Computed values

1. alpha-Al2O3, Ge dopant on an Al site next to a Ge dopant on an Al site, charge +1, spin 1/2, about C3 symmetry, nucleus: Al with 6 O at 1.83 to 2.00 Å, 3.4 Å from the atom with the most spin, mean of 3 alike: r2SCAN on HSE06 geometries (remark: this charge is never the stable one; the isotropic part lacks core polarization) isotropic hyperfine parameter a for ²⁷Al 4.67 MHz, axial part b of the aluminum-27 hyperfine interaction (A∥ = A_iso + 2b) 0.78 MHz
2. aluminum nitride (AlN), Mn dopant on an Al site, charge +1, spin 3/2, about Cs symmetry, nucleus: Al with 4 N at 1.87 to 1.94 Å, 3.05 Å from the atom with the most spin, mean of 2 alike: DD-PBE0 on HSE06 geometries (remark: the isotropic part lacks core polarization) isotropic hyperfine parameter a for ²⁷Al 3.60 MHz, axial part b of the aluminum-27 hyperfine interaction (A∥ = A_iso + 2b) 0.81 MHz
3. indium gallium zinc oxide (InGaZnO4) (P2/m), Al dopant on a Zn site next to a Li dopant on a Zn site, Ga and Zn ordered in rows, charge +1, spin 1/2, about C1 symmetry, nucleus: Al with 5 O at 1.80 to 2.09 Å, part of the defect, 4.14 Å from the atom with the most spin: PBEsol on HSE06 geometries (remark: the isotropic part lacks core polarization) isotropic hyperfine parameter a for ²⁷Al -0.68 MHz, axial part b of the aluminum-27 hyperfine interaction (A∥ = A_iso + 2b) 0.19 MHz
4. 4H-SiC (P63mc), Al on Si's site next to O on C's site, 4H polytype, charge 0, spin 1/2, on the hexagonal site of C and the quasi-cubic site of Si, about C1 symmetry, nucleus: Al with 1 O at 1.94 Å and 3 C at 1.95 to 1.97 Å, part of the defect, 3.31 Å from the atom with the most spin: r2SCAN on HSE06 geometries (remark: the isotropic part lacks core polarization) isotropic hyperfine parameter a for ²⁷Al 3.03 MHz, axial part b of the aluminum-27 hyperfine interaction (A∥ = A_iso + 2b) 1.56 MHz
5. alpha-quartz SiO2, Al dopant on a Si site next to a Sn dopant on a Si site, charge +1, spin 1, about C1 symmetry, nucleus: Al with 4 O at 1.67 to 1.81 Å, part of the defect, 1.81 Å from the atom with the most spin: r2SCAN on HSE06 geometries (remark: HSE06, which gave the structure, may spread the hole too far; the isotropic part lacks core polarization) isotropic hyperfine parameter a for ²⁷Al -26.4 MHz, axial part b of the aluminum-27 hyperfine interaction (A∥ = A_iso + 2b) -0.49 MHz